Simulation summary

monoclinic HfO2 (P21/c), Pb on Hf's site, charge 0 / r2SCAN (remark: such values missed their lab check, which had only other elements; the frozen core may make Hf's shifts 10 to 20% too large) / initial-state Hf 4f binding-energy shift from the perfect crystal (one atom 3.3 Å from the defect's centre) -0.05 eV / initial-state Hf 4f binding-energy shift from the perfect crystal (one atom 3.5 Å from the defect's centre, the lower in value of 2 sorts there) -0.08 eV / initial-state Hf 4f binding-energy shift from the perfect crystal (mean over 4 atoms 3.5 Å from the defect's centre, the higher in value of 2 sorts there) -0.02 eV / initial-state Hf 4f binding-energy shift from the perfect crystal (one atom 3.6 Å from the defect's centre) -0.05 eV